Computed values

We ran HISS on the (11-20) surface of In3GaTe4 (R-3m) (8.6 Å film) (remark: doubtful: it includes the strain energy of another functional's geometry) and found that its surface energy is 0.2 J/m².
We ran r2SCAN meta-GGA on Co4IrRu(010) (Amm2) (5.2-Å-thick slab) (remark: doubtful: it includes the strain energy of another functional's geometry) and found that its surface energy is 2.6 J/m².
We ran HSE06 hybrid DFT on Ga5Mg(010) (C2/m) (8.0-Å-thick slab) (remark: doubtful: it includes the strain energy of another functional's geometry) and found that its surface energy is 0.6 J/m².
We ran HSE06 hybrid DFT on CuPd6As(100) (I4/mmm) (8.1-Å-thick slab) (remark: doubtful: it includes the strain energy of another functional's geometry) and found that its surface energy is 1.2 J/m².
When NiLa3Si3(010) (Imm2) (10.8-Å-thick slab) is calculated with SevenNet-l3i5 (machine-learned potential), the surface energy is 1.0 J/m².
When TaTi4N4(100) (I4/m) (10.0-Å-thick slab) is calculated with HISS (remark: doubtful: it includes the strain energy of another functional's geometry), the surface energy is 2.5 J/m².
We ran PET-MAD-S 1.6 (machine-learned potential) on Ru6Ta5Zr(001) (P2/m) (20.4-Å-thick slab) and found that its surface energy is 2.5 J/m².
When the (001) surface of CaScCuSe3 (P21/m) (16.9 Å film) is calculated with HISS (remark: doubtful: it includes the strain energy of another functional's geometry), the surface energy is 0.4 J/m².